{"compound": "intermetallic ScHfCoZn", "space_group": "P4mm, No. 99", "system": "spins alternating (001) planes", "method": "r2SCAN meta-GGA", "remark": "doubtful", "largest spin moment on one atom [μB]": 1.311}
{"compound": "lithium uranium oxide (Li2UO3)", "space_group": "C2/m, No. 12", "method": "PBEsol+U+SOC", "largest spin moment on one atom [μB]": 1.632, "largest orbital moment on one atom, in size [μB]": 2.689}